| Formula | Case | Method | Remark | Result |
|---|---|---|---|---|
| N-covered Mo5Si3(110) surface with Si termination (atomic N adlayer) | 1.01 nm² surface supercell | harmonic free energies on rev-vdW-DF2 | not checked against measurements; rough, and ignores reactions; a lower bound, as no denser layer was counted | equilibrium coverage at 200 °C and 10 Pa N2 14.9 per nm² |
| Zn adatom layer on the (111) face of copper | 0.9 nm² surface supercell | harmonic free energies on rev-vdW-DF2 | not checked against measurements; rough, and ignores reactions; a lower bound, as no denser layer was counted | equilibrium coverage (200 °C, under 10 Pa of Zn) 17.7 per nm²; equilibrium coverage (300 °C, under 10 Pa of Zn) 17.7 per nm²; equilibrium coverage (400 °C, under 10 Pa of Zn) 17.7 per nm² |